Compound  System  Method  Remark  Result
(2×1)-reconstructed Si₀.₅Ge₀.₅(100) with each dimer atom capped by a single H  surface Si atom (bonded to 3 Ge, and to Ti of the adsorbate; 0.1 Å above the adsorbate-free surface's top heavy atom) beside the adsorbed product of the step Si-H* + Ti(OiPr)4 → Si-Ti(OiPr)3* + iPrOH, 0.82 nm⁻² coverage  HSE06 ΔSCF on r2SCAN+rVV10 geometries  its lab check passed, but had no case like this; one random arrangement of the alloy; the product may have lower forms  Si 2p3/2 core ionization energy (relative to the vacuum level of the surface with no adsorbate, calibrated using one experimental peak) 103.68 eV; Si 2p3/2 binding energy shift relative to the substrate peak -0.32 eV
clean C54 TiSi₂(001) surface  surface Si atom (bonded to Si and 4 Ti, and to Ti of the adsorbate; 0.1 Å below the adsorbate-free surface's top heavy atom; one of 2 alike) beside intact adsorbed TiF4, 0.64 nm⁻² coverage  RPBE ΔSCF on r2SCAN+rVV10 geometries  its lab check passed, but had no case like this; the thin slab distorts; the surface is metastable, as it has a lower form  binding energy of the Si 2p3/2 photoemission line (zero at the Fermi level, calibrated using one measured line) 99.01 eV; Si 2p3/2 binding energy shift relative to the substrate peak -0.07 eV
non-crystalline Si₃N₄ with 4.3 F and 4.3 NH terminations per nm²  surface Si atom (bonded to 3 N, and to O of the adsorbate; 3.8 Å below the adsorbate-free surface's top heavy atom; one of 2 alike) beside adsorbed atomic O, 0.86 nm⁻² coverage  r2SCAN ΔSCF on r2SCAN+rVV10 geometries  its lab check passed, but had no case like this; one small patch, and a learned potential made the glass; the surface is metastable, as it has a lower form; a bond of the surface opens  Si 2p3/2 core ionization energy (relative to the vacuum level of the surface with no adsorbate, calibrated using one experimental peak) 106.85 eV; Si 2p3/2 binding energy shift relative to the substrate peak -0.17 eV; Si 2p3/2 CLS in the initial-state approximation, relative to the substrate peak -0.37 eV; final-state component of the Si 2p3/2 CLS (referenced to the substrate line) 0.20 eV
clean monoclinic ZrO₂(1̄11) surface  Si atom (in Br3Si; bonded to 3 Br, and to O of the surface) of reacted SiBr4 (split into Br3Si (on O and Zr) and Br (on Zr)), 0.75 nm⁻² coverage  HSE06 ΔSCF on r2SCAN+rVV10 geometries  its lab check passed, but had no case like this; other products may be lower  Si 2p3/2 core ionization energy (relative to the vacuum level of the surface with no adsorbate, calibrated using one experimental peak) 108.64 eV
H-terminated Si(110) (one H per top-layer Si atom)  surface Si atom (bonded to H and 2 Si, and to O of the adsorbate; 1.3 Å above the adsorbate-free surface's top heavy atom) beside reacted H2O2 (split into 2 × OH (on Si)), 0.80 nm⁻² coverage  HSE06 ΔSCF on r2SCAN+rVV10 geometries  other products may be lower  Si 2p3/2 core ionization energy (relative to the vacuum level of the surface with no adsorbate, calibrated using one experimental peak) 105.33 eV; Si 2p3/2 binding energy shift relative to the substrate peak 1.37 eV
amorphous HfO₂ with 6.7 OH groups/nm²  Si atom (in CH3Cl2Si; bonded to C and 2 Cl, and to O of the surface) of reacted SiMeCl3 (split into CH3Cl2Si (on O) and Cl (on Hf)), 0.84 nm⁻² coverage  HSE06 ΔSCF on r2SCAN+rVV10 geometries  its lab check passed, but had no case like this; one small patch, and a learned potential made the glass; other products may be lower  Si 2p3/2 core ionization energy (relative to the vacuum level of the surface with no adsorbate, calibrated using one experimental peak) 107.37 eV
non-crystalline SiO₂ carrying 4.1 fluorine atoms per nm² of surface  surface Si atom (bonded to 3 O, and to C of the adsorbate; 3.3 Å below the adsorbate-free surface's top heavy atom) beside reacted CF2 (inserted into a surface Si-O bond), 0.69 nm⁻² coverage  PBEsol ΔSCF on r2SCAN+rVV10 geometries  its lab check passed, but had no case like this; one small patch, and a learned potential made the glass; the surface is metastable, as it has a lower form; other products may be lower  Si 2p3/2 core ionization energy (relative to the vacuum level of the surface with no adsorbate, calibrated using one experimental peak) 108.72 eV; Si 2p3/2 binding energy shift relative to the substrate peak -0.53 eV
clean AlN(101̄0) surface  Si atom (in Cl2HSi; bonded to H and 2 Cl, and to N of the surface) of reacted SiHCl3 (split into Cl2HSi (on Al and N) and Cl (on Al)), 1.08 nm⁻² coverage  HSE06 ΔSCF on r2SCAN+rVV10 geometries  its lab check passed, but had no case like this; other products may be lower  Si 2p3/2 core ionization energy (relative to the vacuum level of the surface with no adsorbate, calibrated using one experimental peak) 107.62 eV
clean Mo(110)  Si atom (bonded to 2 Cl, and to 3 Mo of the surface) of intact adsorbed SiCl2, 0.89 nm⁻² coverage  PBEsol ΔSCF on r2SCAN+rVV10 geometries  its lab check passed, but had no case like this; at best metastable, as a reacted form is lower  binding energy of the Si 2p3/2 photoemission line (zero at the Fermi level, calibrated using one measured line) 100.18 eV
clean (010)-oriented NiSi surface (Pnma convention, b shorter than a and c)  surface Si atom (bonded to 4 Ni, and to Cl and Nb of the adsorbate; 0.2 Å above the adsorbate-free surface's top heavy atom) beside reacted NbCl5 (split into Cl3Nb (on Ni and Si), Cl (on Si) and Cl (on Ni and Si)), 0.89 nm⁻² coverage  r2SCAN ΔSCF on r2SCAN+rVV10 geometries  its lab check passed, but had no case like this; the thin slab distorts; the surface is metastable, as it has a lower form; other products may be lower  binding energy of the Si 2p3/2 photoemission line (zero at the Fermi level, calibrated using one measured line) 99.50 eV; Si 2p3/2 binding energy shift relative to the substrate peak -0.06 eV; Si 2p3/2 CLS in the initial-state approximation, relative to the substrate peak -0.03 eV; final-state component of the Si 2p3/2 CLS (referenced to the substrate line) -0.03 eV
4H-SiC (112̄0), clean  surface Si atom (bonded to 3 C, and to O of the adsorbate; 0.1 Å below the adsorbate-free surface's top heavy atom; one of 3 alike) beside adsorbed atomic O, 0.93 nm⁻² coverage  HSE06 ΔSCF on r2SCAN+rVV10 geometries  a bond of the surface opens  Si 2p3/2 core ionization energy (relative to the vacuum level of the surface with no adsorbate, calibrated using one experimental peak) 106.11 eV; Si 2p3/2 binding energy shift relative to the substrate peak 0.55 eV
bare wurtzite ZnO(101̄0) surface  Si atom (in H2ISi; bonded to 2 H and I, and to O of the surface) of reacted SiH2I2 (split into H2ISi (on O and Zn) and I (on Zn)), 0.75 nm⁻² coverage  PBEsol ΔSCF on r2SCAN+rVV10 geometries  its lab check passed, but had no case like this; other products may be lower  Si 2p3/2 core ionization energy (relative to the vacuum level of the surface with no adsorbate, calibrated using one experimental peak) 106.88 eV